Calculated properties

With DFT-r2SCAN, we obtain for tetragonal Ir₂Sc₃Zn (space group P4/mmm, #123) a ΔH_f of -0.9 eV atom⁻¹.

With DFT-PBEsol, we obtain for tetragonal Ag₂CuPS₄ (space group I4̄, #82) a ΔH_f of -0.2 eV atom⁻¹.

With DFT-r2SCAN, we obtain for Fe5Co3NiPd (space group Cm) a ΔH_f of -0.1 eV atom⁻¹.

With SCAN+rVV10, we obtain for tetragonal La₄Si₄TiZr₃ (space group I4̄2m, #121) a ΔH_f of -0.6 eV atom⁻¹.

Calculations on Ag2SbTe2Se (space group Cmc21) with DFT-r2SCAN yield a ΔH_f of -0.1 eV atom⁻¹.

With DFT (LDA), we obtain for trigonal AlBaF₆Li (space group P312, #149) (remark: doubtful: it includes the strain energy of another functional's geometry) a ΔH_f of -3.8 eV atom⁻¹.

Calculations on rhombohedral Al₂FeLaO₆ (space group R3, #146) with DFT-HSE06 (remark: not the ground state) yield a ΔH_f of -2.8 eV atom⁻¹.

Calculations on tetragonal CuPd₈ (space group I4/mmm, #139) with PET-OMat-S (machine-learned potential) yield a ΔH_f of 0.0 eV atom⁻¹.

Calculations on trigonal C₃Hf₂Nb (space group P3̄m1, #164) with DFT-r2SCAN yield a ΔH_f of -1.0 eV atom⁻¹.

Calculations on triclinic Ag₅AuSb₄Sn₄ (space group P1̄, #2) with DFT-PBEsol yield a ΔH_f of 0.0 eV atom⁻¹.

Calculations on monoclinic O₄TiW (space group C2/m, #12) with DFT-PBEsol yield a ΔH_f of -2.4 eV atom⁻¹.

With DFT-PBEsol, we obtain for tetragonal BiGa₂Sr₅ (space group I4/mcm, #140) a ΔH_f of -0.5 eV atom⁻¹.

Calculations on tetragonal GeHgK₂Se₄ (space group I4̄2m, #121) with BLYP (remark: doubtful: it includes the strain energy of another functional's geometry) yield a ΔH_f of -0.8 eV atom⁻¹.

With r2SCAN-L, we obtain for monoclinic GeSSe₂Sn (space group P2₁, #4) (remark: doubtful: it includes the strain energy of another functional's geometry) a ΔH_f of -0.4 eV atom⁻¹.

With BLYP, we obtain for tetragonal ordered Hf₂.₅Zr₀.₅Cu₅ (space group I4mm, #107) (remark: doubtful: it includes the strain energy of another functional's geometry) a ΔH_f of -0.1 eV atom⁻¹.

With rev-vdW-DF2, we obtain for Bi5Sb3S12 (space group Pm) a ΔH_f of -0.5 eV atom⁻¹.

With DFT-r2SCAN, we obtain for monoclinic Al₂NbO₈Ta (space group Cm, #8) a ΔH_f of -3.1 eV atom⁻¹.

With DFT-HSE06, we obtain for monoclinic Au₂Bi₂K₃Na (space group Pm, #6) a ΔH_f of -0.4 eV atom⁻¹.

Calculations on monoclinic Ga₄In₄Se₇Te (space group Pm, #6) with SevenNet-0+D3(BJ) (machine-learned potential) yield a ΔH_f of -0.5 eV atom⁻¹.

Calculations on tetragonal MoTa₂ (space group P4/nmm, #129) with OFR2 (remark: doubtful: it includes the strain energy of another functional's geometry) yield a ΔH_f of -0.1 eV atom⁻¹.

Calculations on Ba4In4As3P (space group Pm) with DFT-r2SCAN yield a ΔH_f of -1.0 eV atom⁻¹.

Calculations on rhombohedral I₃Ru (space group R3̄, #148) with r2SCAN+rVV10+SOC (remark: doubtful: it includes the strain energy of another functional's geometry) yield a ΔH_f of -0.4 eV atom⁻¹. Experiment gives I3Ru (phase not stated) a formation enthalpy of -65.7 kJ/mol (298 K).

Calculations on Ag2Fe2Rh8AlGa3 (space group I4/mmm) with DFT-HSE06 (remark: doubtful: it includes the strain energy of another functional's geometry) yield a ΔH_f of -0.6 eV atom⁻¹.

With AM05, we obtain for rhombohedral Al₂In₃P₃Sb₂ (space group R3m, #160) (remark: doubtful: it includes the strain energy of another functional's geometry) a ΔH_f of -0.2 eV atom⁻¹.